Q: What does PET-OMAD-S (machine-learned potential) give for Lu10CuAu in I4/mmm (+1.2% uniaxial strain along [001])?
A: The frequency of the lowest Γ-point optical mode (negative values denote imaginary frequencies) is 44.12 cm⁻¹.

Task: estimate the HISS result for trigonal HfNbVN3 in P312.
Answer: volume per atom 10.8 Å³/atom

Q: What does DFT (PBEsol) give for monoclinic BaCuScSe3 in P21/m?
A: The mean distance between the scandium site and the 6 closest atoms is 2.706 Å.

Task: estimate the GAM result for LiAgIn2S4 in I-4 (remark: without LO-TO splitting).
Answer: highest optical phonon frequency at Γ 303 cm⁻¹